Simulation summary

PBE predicts that the (11-20) surface plane of hR6-CaSi2 (3.9 Å film) has a workfunction of 3.6 eV.
PBE gives the (010) surface plane of CoAl6 (space group Immm) (9.4 Å film) a mean nearest-neighbour distance of 2.589 Å, a separation of the film's two opposite outermost atomic planes of 8.148 Å and a min. internuclear distance of 2.400 Å.
EAM (force field) predicts that the (11-20) surface plane of PdNiAl3 (space group P3m1) (4.1 Å film) has an E_surf of 1.1 J/m^2.
r2SCAN gives the (010) surface plane of ordered Ga0.25Al0.75P0.25As0.75 (space group Cm) (4.0 Å film) a calculated band gap of 2.3 eV.
PBE predicts that LaLuRh6B4 (space group P6/mmm) has a V/N of 13 Å3/atom.
r2SCAN gives L12 LuGa3 (remark: doubtful) a DOS near EF (about ±0.2 eV) of 0.364 states/eV per atom.
HSE06@PBE gives the (001) surface plane of MgHf2O5 (space group Cmcm) (5.2 Å film) a calculated band gap of 4.8 eV.
PBE gives the (010) surface plane of ordered ZnS0.5Se0.5 (space group Pmc21) (20.5 Å film) an ionization energy of 5.7 eV.
optB88-vdW predicts that the (11-20) surface plane of ordered In0.4Ga0.6As (space group R3m) (6.2 Å film) has an electron affinity of 4.6 eV.
revPBE predicts that the (100) surface plane of ZrMoTe8 (space group P422) (13.1 Å film) has a DOS near EF (about ±0.2 eV) of 0.646 states/eV per atom.
r2SCAN gives the (110) surface of SiGeO4 (space group I41md) (4.3 Å film) an ionization energy of 9.1 eV.
r2SCAN gives the (010) surface of TaNbO5 (space group Cm) (7.7 Å film) an ionization energy of 6.8 eV.